{"formula": "TlZnInI4", "sg": "P21/m", "xc": "r2SCAN+rVV10", "mean Bader basin volume (Tl) [Å³]": 32.6, "mean Bader basin volume (Zn) [Å³]": 15.0, "mean Bader basin volume (In) [Å³]": 31.9, "mean Bader basin volume (I) [Å³]": 47.0}
{"formula": "TiPt3Al", "sg": "C2/c", "xc": "r²SCAN", "mean Bader basin volume (Ti) [Å³]": 8.8, "mean Bader basin volume (Pt) [Å³]": 20.1, "mean Bader basin volume (Al) [Å³]": 5.7}
{"formula": "monoclinic BaSr₆Mg₂", "sg": "C2/m, monoclinic", "xc": "r²SCAN", "mean Bader basin volume (Ba) [Å³]": 42.8, "mean Bader basin volume (Sr) [Å³]": 43.2, "mean Bader basin volume (Mg) [Å³]": 70.8}
{"formula": "monoclinic Rb₃USe₄", "sg": "P2/c, monoclinic", "xc": "r2SCAN+rVV10", "mean Bader basin volume (Rb) [Å³]": 29.8, "mean Bader basin volume (U) [Å³]": 20.3, "mean Bader basin volume (Se) [Å³]": 41.4}
{"formula": "cubic MgRuRhSn", "sg": "F-43m, cubic", "xc": "r²SCAN", "mean Bader basin volume (Mg) [Å³]": 5.0, "mean Bader basin volume (Ru) [Å³]": 20.2, "mean Bader basin volume (Rh) [Å³]": 20.1, "mean Bader basin volume (Sn) [Å³]": 16.4}
{"formula": "tetragonal Na₅Gd₄Si₄O₁₆F", "sg": "I-4, tetragonal", "xc": "r²SCAN", "mean Bader basin volume (Na) [Å³]": 8.7, "mean Bader basin volume (Gd) [Å³]": 13.8, "mean Bader basin volume (Si) [Å³]": 2.8, "mean Bader basin volume (O) [Å³]": 15.6, "mean Bader basin volume (F) [Å³]": 12.0}
{"formula": "tetragonal CoPaON", "sg": "P4/mmm, tetragonal", "xc": "r²SCAN", "mean Bader basin volume (Co) [Å³]": 11.7, "mean Bader basin volume (Pa) [Å³]": 16.6, "mean Bader basin volume (O) [Å³]": 11.1, "mean Bader basin volume (N) [Å³]": 11.6}
{"formula": "monoclinic Na₃LuAt₆", "sg": "C2, monoclinic", "xc": "r2SCAN+rVV10", "mean Bader basin volume (Na) [Å³]": 10.3, "mean Bader basin volume (Lu) [Å³]": 16.3, "mean Bader basin volume (At) [Å³]": 57.8}